## orthorhombic NbMoO₅ (space group Amm2, No. 38), +2.4% (001) biaxial strain
PBEsol results
remark: doubtful
total energy per atom referenced to zero strain: 20.61 meV atom⁻¹

## Ba3ZrTi2O9 (space group Pmm2), +2% uniaxial strain along [001]
rigid-ion Morse (force field) results
remark: doubtful
total energy per atom referenced to zero strain: 3.473 meV atom⁻¹
uniaxial stress σ (positive in tension): 4.019 GPa

## orthorhombic Fe₄Co (space group Fmmm, No. 69), [010] axis strained uniaxially by -2%
MACE-MPA-0 (machine-learned potential) results
total energy per atom referenced to zero strain: 4.060 meV atom⁻¹
uniaxial stress σ (positive in tension): -5.434 GPa

## IrMoO5 (space group Amm2), -1.6% biaxial strain in the (001) plane
PET-OMat-S (machine-learned potential) results
total energy per atom referenced to zero strain: 11.48 meV atom⁻¹
average of the two in-plane principal stresses (tension taken as positive): -8.830 GPa

## rhombohedral Bi₂Sb₂S₃Se₃ (space group R3m, No. 160), +1.5% strain along the [1-100] axis, no transverse cell relaxation
PBE+D3(BJ) results
total energy per atom referenced to zero strain: 1.546 meV atom⁻¹
uniaxial stress σ (positive in tension): 1.308 GPa

## β-Si₃N₄, [0001] axis strained uniaxially by +0.8%
SevenNet-l3i5 (machine-learned potential) results
total energy per atom referenced to zero strain: 0.957 meV atom⁻¹
uniaxial stress σ (positive in tension): 3.593 GPa

## tetragonal ScTiCu₂ (space group P4/mmm, No. 123), -3.6% biaxial strain parallel to (001), zero out-of-plane strain
MACE-MPA-0 (machine-learned potential) results
total energy per atom referenced to zero strain: 29.04 meV atom⁻¹
average of the two in-plane principal stresses (tension taken as positive): -8.634 GPa

## cubic Pb₂HfTiO₆ (space group Fm-3m, No. 225), [110] axis strained uniaxially by +1.2%
r²SCAN results
total energy per atom referenced to zero strain: 1.002 meV atom⁻¹
uniaxial stress σ (positive in tension): 2.272 GPa

## orthorhombic WMoO₆ (space group Pmm2, No. 25), +2.4% biaxial strain parallel to (001), zero out-of-plane strain
PBE results
remark: doubtful
total energy per atom referenced to zero strain: 23.17 meV atom⁻¹

## Ge₂PBr, nanosheet, +1% in-plane biaxial strain
PBEsol results
total energy per atom referenced to zero strain: 1.171 meV atom⁻¹
average in-plane stress (tensile positive): 0.900 N/m

## orthorhombic In₃AlP₄ (space group Amm2, No. 38), [010] axis strained uniaxially by -2%
PET-MAD-S 1.6 (machine-learned potential) results
total energy per atom referenced to zero strain: 2.870 meV atom⁻¹
uniaxial stress σ (positive in tension): -1.892 GPa

## CuPt-ordered GaAlAs₂ (space group R3m, No. 160), -4.5% strain along the [0001] axis, no transverse cell relaxation
GFN1-xTB (tight binding) results
total energy per atom referenced to zero strain: 17.09 meV atom⁻¹
uniaxial stress σ (positive in tension): -5.486 GPa

## trigonal Cd₂AsCl (space group P3m1, No. 156), -3.6% (0001) biaxial strain
PBEsol+D3(BJ) results
total energy per atom referenced to zero strain: 21.65 meV atom⁻¹
average of the two in-plane principal stresses (tension taken as positive): -3.506 GPa

## CaPtGa (space group Pnma), +2% uniaxial strain along [100], other dimensions held
PET-OMat-S (machine-learned potential) results
total energy per atom referenced to zero strain: 2.723 meV atom⁻¹
uniaxial stress σ (positive in tension): 2.058 GPa

## rhombohedral GaAl₃O₆ (space group R3, No. 146), [0001] axis strained uniaxially by -3%
MACE-MPA-0 (machine-learned potential) results
total energy per atom referenced to zero strain: 9.097 meV atom⁻¹
uniaxial stress σ (positive in tension): -10.53 GPa

## monoclinic CoNi₅Al₆ (space group P2/m, No. 10), -1.6% (001) biaxial strain
EAM (force field) results
total energy per atom referenced to zero strain: 4.671 meV atom⁻¹
average of the two in-plane principal stresses (tension taken as positive): -4.147 GPa

## tetragonal KCdSb (space group P4/nmm, No. 129), +1.5% strain along the [110] axis, no transverse cell relaxation
r²SCAN results
total energy per atom referenced to zero strain: 0.981 meV atom⁻¹
uniaxial stress σ (positive in tension): 0.602 GPa

## tetragonal HfO₂ (space group P4₂/nmc, No. 137), +3% strain along the [100] axis, no transverse cell relaxation
PET-OMAD-S (machine-learned potential) results
total energy per atom referenced to zero strain: 10.85 meV atom⁻¹
uniaxial stress σ (positive in tension): 10.51 GPa

## wurtzite InN, +1.5% (0001) biaxial strain
GFN1-xTB (tight binding) results
total energy per atom referenced to zero strain: 3.202 meV atom⁻¹
average of the two in-plane principal stresses (tension taken as positive): 1.938 GPa

## NbWMo6 (space group Pmmm), +1.2% uniaxial strain along [100]
MACE-MPA-0 (machine-learned potential) results
total energy per atom referenced to zero strain: 3.095 meV atom⁻¹
uniaxial stress σ (positive in tension): 5.141 GPa

## rhombohedral Li₄TaBiV₂O₁₂ (space group R3, No. 146), +0.8% (0001) biaxial strain
r2SCANh results
remark: doubtful: it includes the strain energy of another functional's geometry
total energy per atom referenced to zero strain: 1.539 meV atom⁻¹

## Sb2Se2Te (space group R3m), +2% biaxial strain in the (0001) plane
PBE+D3(BJ) results
total energy per atom referenced to zero strain: 5.583 meV atom⁻¹
average of the two in-plane principal stresses (tension taken as positive): 1.588 GPa

## LaY3N4 (space group Cmmm), +1% biaxial strain in the (001) plane
PET-OMAD-S (machine-learned potential) results
total energy per atom referenced to zero strain: 3.214 meV atom⁻¹
average of the two in-plane principal stresses (tension taken as positive): 3.287 GPa

## tetragonal Pb₂ZrTiO₆ (space group I4mm, No. 107), -2.4% biaxial strain parallel to (001), zero out-of-plane strain
PET-MAD-S 1.6 (machine-learned potential) results
total energy per atom referenced to zero strain: 17.89 meV atom⁻¹
average of the two in-plane principal stresses (tension taken as positive): -9.331 GPa

## NiAs-type NbS, +1% (0001) biaxial strain
CHGNet 0.3.0 (machine-learned potential) results
total energy per atom referenced to zero strain: 1.701 meV atom⁻¹
average of the two in-plane principal stresses (tension taken as positive): 1.386 GPa

## MoReS₄, nanosheet, +0.8% in-plane biaxial strain
PET-OMAD-S (machine-learned potential) results
total energy per atom referenced to zero strain: 1.379 meV atom⁻¹
average in-plane stress (tensile positive): 0.978 N/m

## monoclinic SnSiGe₂ (space group Cm, No. 8), -3% biaxial strain parallel to (100), zero out-of-plane strain
PET-OMAD-S (machine-learned potential) results
total energy per atom referenced to zero strain: 21.61 meV atom⁻¹
average of the two in-plane principal stresses (tension taken as positive): -4.984 GPa

## monoclinic WAl₄ (space group Cm, No. 8), [001] axis strained uniaxially by +1%
PBEsol results
total energy per atom referenced to zero strain: 0.983 meV atom⁻¹
uniaxial stress σ (positive in tension): 2.086 GPa

## trigonal InGa₃N₄ (space group P3m1, No. 156), [0001] axis strained uniaxially by -1%
PET-OMat-S (machine-learned potential) results
total energy per atom referenced to zero strain: 1.115 meV atom⁻¹
uniaxial stress σ (positive in tension): -2.813 GPa

## NbCoSi (space group P-62m), +2.25% shear strain between [0001] and [1-100]
PET-OMat-S (machine-learned potential) results
total energy per atom referenced to zero strain: 2.820 meV atom⁻¹
shearing stress (τ): 2.972 GPa

## SrCaHf2O6 (space group I-42m), -3.6% biaxial strain in the (001) plane
r²SCAN results
total energy per atom referenced to zero strain: 36.83 meV atom⁻¹
average of the two in-plane principal stresses (tension taken as positive): -13.04 GPa

## rhombohedral Sc₂BiAlO₆ (space group R3, No. 146), [0001] axis strained uniaxially by -1%
SevenNet-0 (machine-learned potential) results
total energy per atom referenced to zero strain: 0.564 meV atom⁻¹
uniaxial stress σ (positive in tension): -1.495 GPa